DFT results

At the RPBE//r2SCAN+rVV10 level, the etch step (*Si)2(*SiI)SiI + I2(g) → (*Si)(*SiI)SiI2 + *SiI (I2 breaking the Si-Si back bond) on (100) silicon with a 2×1 dimer reconstruction and every dimer atom singly I-terminated (simulation box with 1.18 nm² in-plane area) (remark: not checked against measurements; includes the strain of a crowded layer) shows a ΔE_ads prior to reaction (< 0 when bound) of 0.02 eV. According to rev-vdW-DF2//r2SCAN+rVV10, the etch step (*O)3HfF + HF(g) → (*O)2HfF2···*OH (HF adding across the Hf-O back bond; Hf in place of the reacting Si atom) on hydroxylated α-cristobalite SiO₂(101) (4.9 OH/nm², single silanols) (simulation box with 1.63 nm² in-plane area) (remark: not checked against measurements) has a ΔE_ads prior to reaction (< 0 when bound) of -0.83 eV, a reaction energy from separated reactants to product of -0.79 eV and a ΔEr for the best of the sites examined (separated reactants to product) of -1.25 eV. At the RPBE//r2SCAN+rVV10 level, the etch step (*Si)2(*SiH)GeH + HCl(g) → (*Si)2GeHCl + *SiH2 (HCl breaking the Ge-Si dimer bond) on 2×1-reconstructed Si₀.₅Ge₀.₅(100) surface, one H per dimer atom (1.22 nm² cell, Ge site starting with one 1.54 Å bond to H and 2.40, 2.41 and 2.44 Å bonds to Si) (remark: not checked against measurements; one random arrangement of the alloy) shows a ΔE_ads before reaction (negative if bound) of 0.08 eV and a reaction energy from the separated reactants to the product of -0.17 eV. At the ωB97M-V//r2SCAN+rVV10 level, the ligand transfer F* + Al(CH3)3 → CH3* + AlF(CH3)2, which hands CH3 to a top Al atom (originally bonded to 4 F and 2 O) on amorphous AlOF (1.39 nm² cell) (remark: not checked against measurements; one site of one small amorphous model; the starting site has a lower form) shows a ΔE_ads before reaction (negative if bound) of -1.45 eV and a ΔE_rxn (separated reactants → separated products) of 0.14 eV. At the HSE06-D3(BJ)//r2SCAN+rVV10 with a ωB97M-V cluster correction level, the reaction H2Se(g) → SeH* + H* (dissociative adsorption) at the two atoms of one dimer (bare Ge and bare Ge) on otherwise H-covered Ge(001)-2×1 (2.56 nm² cell) (remark: not checked against measurements) shows an adsorption energy of the reactant before it reacts (negative values mean binding) of -0.76 eV and a reaction energy relative to the separated reactants of -2.15 eV. At the RPBE//r2SCAN+rVV10 level, the etch step (*N)2(*NH)Si(NH2) + SF4(g) → (*N)2(*NH)SiF + SF3(NH2)(g) (SF4 replacing NH2) on β-phase Si₃N₄(0001) with mixed surface termination, 6.0 NH₂ plus 6.0 NH per nm² (periodic surface cell, 1.50 nm² in area) (remark: not checked against measurements) shows a ΔE_ads before reaction (negative if bound) of -0.08 eV, a ΔE_rxn (separated reactants → separated products) of -1.56 eV, an E(adsorbed products) − E(separated reactants) of -1.61 eV and a product desorption energy of 0.05 eV. At the rev-vdW-DF2//r2SCAN+rVV10 level, the reaction O-Hf(NMe2)3* + H2O → O-Hf(NMe2)2(OH)* + HNMe2 (co-reactant's ligand exchange; following O-H* + Hf(NMe2)4 → O-Hf(NMe2)3* + HNMe2; the grafted Hf is bonded to one O and two OH of the surface) on hydroxylated hexagonal-phase La₂O₃ (0001) (OH coverage = 10.0 nm⁻²) (slab model with a 1.20 nm² lateral cell) (remark: not checked against measurements) shows an adsorption energy of the reactant before it reacts (negative values mean binding) of -0.81 eV, a ΔE_rxn from the separated reactants to the separated products of -0.68 eV, a reaction energy excluding product desorption (separated reactants to adsorbed products) of -0.66 eV and a desorption energy of the gaseous product of -0.02 eV. At the RPBE//r2SCAN+rVV10 level, the ligand transfer F* + AlH(CH3)2 → H* + AlF(CH3)2, which hands H to a top Zn atom (originally bonded to 4 F and 1 O) on fluorinated wurtzite ZnO(10-10), with 11.9 F per nm² (1.34 nm² cell) (remark: not checked against measurements; the surface is metastable, as it has a lower form) shows a ΔE_ads before reaction (negative if bound) of -0.95 eV, a ΔE_rxn (separated reactants → separated products) of -0.97 eV, an E(adsorbed products) − E(separated reactants) of -1.61 eV, a product desorption energy of 0.64 eV and an E_rxn for the most stable form of the surface found, isolated reactants to isolated products of -1.05 eV. According to r2SCAN+rVV10, the reaction O-H* + AlMe2(OiPr) → O-AlMe(OiPr)* + CH4 (first ligand exchange) on OH-functionalized amorphous InGaZnO₄ (6.9 groups/nm²) (simulation box cross-sectional area: 1.16 nm2) (remark: not checked against measurements; includes a rearrangement of the surface; one patch of a glass that a learned potential made) has a ΔE_ads of the pre-reaction complex (negative when bound) of -3.03 eV. According to ωB97M-V//r2SCAN+rVV10, the reaction SiH2(g) + NH2* → NH(SiH3)* (insertion in a surface bond) at a surface Ga atom on GaN(0001) with H background coverage around the reaction site (3/4 ML H, with an H-terminated Ga neighbour, 1.05 nm² supercell) (remark: not checked against measurements; a structure isn't fully relaxed; the surface rearranged as it relaxed) has an adsorption energy of the reactant before it reacts (negative values mean binding) of -3.85 eV and a reaction energy relative to the separated reactants of -3.16 eV. According to HSE06-D3(BJ)//r2SCAN+rVV10, the ligand transfer F* + Al(CH3)3 → CH3* + AlF(CH3)2, which hands CH3 to the added Zr atom (originally bonded to 6 F) on β-phase ZrF₄(100) with a single added ZrF₄ unit (periodic surface cell, 1.54 nm² in area) (remark: not checked against measurements) has a ΔE_ads before reaction (negative if bound) of -1.27 eV, an E(adsorbed products) − E(separated reactants) of -1.58 eV and an E_rxn for the most stable form of the surface found, isolated reactants to isolated products of 0.20 eV. According to HSE06-D3(BJ)//r2SCAN+rVV10, the reaction AsH3(g) → AsH2* + H* (dissociative adsorption; AsH2 goes to the Ga atom and H to the Ge atom) at the two atoms of one dimer (bare Ge and bare Ga) on clean Ge(001)-2×1 (2.56 nm² cell) (remark: not checked against measurements; the adsorbed state is at another site) has an adsorption energy of the reactant before it reacts (negative values mean binding) of -0.89 eV. According to RPBE//r2SCAN+rVV10, the ligand transfer F* + Hhfac → hfac* + HF, which hands hfac to a top Al atom (originally bonded to 2 O and 2 F) on surface-fluorinated α-Al₂O₃(0001), 10.2 F nm⁻² (periodic surface cell, 1.37 nm² in area) (remark: not checked against measurements; the starting site has a lower form) has a ΔE_ads before reaction (negative if bound) of 0.12 eV, a ΔE_rxn (separated reactants → separated products) of 0.30 eV, an E(adsorbed products) − E(separated reactants) of 0.92 eV and a product desorption energy of -0.62 eV. At the RPBE//r2SCAN+rVV10 level, the reaction SiH2(g) + CH3* → CH2(SiH3)* (insertion in a surface bond) at a surface Si atom on otherwise H-covered 4H-SiC(0001) (a neighbouring Si bears H, 0.98 nm² cell) (remark: not checked against measurements; a structure isn't fully relaxed) shows an adsorption energy of the reactant before it reacts (negative values mean binding) of -0.02 eV and a reaction energy relative to the separated reactants of -1.90 eV. According to ωB97M-V//r2SCAN+rVV10, the ligand transfer F* + Hacac → acac* + HF, which hands acac to a top Hf atom (originally bonded to 5 F and 1 O) on a-HfO₂ with 6.7 F/nm² (periodic surface cell, 1.19 nm² in area) (remark: not checked against measurements; one patch of a glass that a learned potential made; the surface is metastable, as it has a lower form) has a ΔE_ads before reaction (negative if bound) of -1.63 eV, an E(adsorbed products) − E(separated reactants) of -0.68 eV and an E_rxn for the most stable form of the surface found, isolated reactants to isolated products of -0.57 eV. According to rev-vdW-DF2//r2SCAN+rVV10, the ligand transfer F* + Hhfac → hfac* + HF, which hands hfac to a top Al atom (originally bonded to 5 F) on α-AlF3(01-12) at its fivefold site (1.92 nm² cell) (remark: not checked against measurements) has a ΔE_ads before reaction (negative if bound) of -1.52 eV and a ΔE_rxn (separated reactants → separated products) of -0.86 eV.